DFT results

Crystal, Space group, Functional, Result
trigonal Al2Pt3, P-3m1, DFT-r2SCAN, mean Bader charge (Pt) -1.49 e; mean Bader charge (Al) 2.23 e
PdPt3, I4/mmm, DFT-r2SCAN, mean Bader charge (Pd) 0.17 e; mean Bader charge (Pt) -0.06 e
tetragonal F4Fr2Zn, I4/mmm, DFT-r2SCAN, mean Bader charge (Fr) 0.92 e; mean Bader charge (Zn) 1.49 e; mean Bader charge (F) -0.83 e
rhombohedral Cr7NiO12, R3c, r2SCAN+U, mean Bader charge (Ni) 1.36 e; mean Bader charge (Cr) 1.89 e; mean Bader charge (O) -1.22 e
RbAg2CuTe2, C2/m, r2SCAN+rVV10, mean Bader charge (Rb) 0.79 e; mean Bader charge (Ag) 0.11 e; mean Bader charge (Cu) 0.20 e; mean Bader charge (Te) -0.61 e
monoclinic Nb2S4Se2W, Cm, r2SCAN+rVV10, mean Bader charge (Nb) 1.73 e; mean Bader charge (W) 1.19 e; mean Bader charge (Se) -0.56 e; mean Bader charge (S) -0.88 e
CaLa2Sb2, P4/mbm, r2SCAN+rVV10, mean Bader charge (La) 1.32 e; mean Bader charge (Sb) -1.77 e
monoclinic Br8In3Tl, C2/m, r2SCAN+rVV10, mean Bader charge (Tl) 0.74 e; mean Bader charge (In) 1.23 e; mean Bader charge (Br) -0.56 e
trigonal As2Cu2LiY, P-3m1, DFT-r2SCAN, mean Bader charge (Li) 0.87 e; mean Bader charge (Y) 1.78 e; mean Bader charge (Cu) -0.02 e; mean Bader charge (As) -1.30 e
tetragonal LaMg4Zn8, I4/mmm, DFT-r2SCAN, mean Bader charge (La) 1.22 e; mean Bader charge (Zn) -0.79 e
trigonal La3N2, P-3m1, r2SCAN+rVV10, mean Bader charge (La) 1.27 e; mean Bader charge (N) -1.82 e
orthorhombic Co5Mn, Cmmm, DFT-r2SCAN, mean Bader charge (Mn) 0.45 e; mean Bader charge (Co) -0.09 e
TaAgAu4, P4/mmm, DFT-r2SCAN, mean Bader charge (Ta) 1.23 e; mean Bader charge (Ag) 0.23 e; mean Bader charge (Au) -0.36 e
orthorhombic Au4Zr, Pnma, DFT-r2SCAN, mean Bader charge (Zr) 1.88 e; mean Bader charge (Au) -0.47 e
monoclinic ordered AgGa1.5Al0.5, C2/m, DFT-r2SCAN, mean Bader charge (Ag) -0.27 e; mean Bader charge (Ga) -0.16 e; mean Bader charge (Al) 1.02 e
UHfN2, R-3m, DFT-r2SCAN, mean Bader charge (U) 1.50 e; mean Bader charge (Hf) 2.19 e; mean Bader charge (N) -1.84 e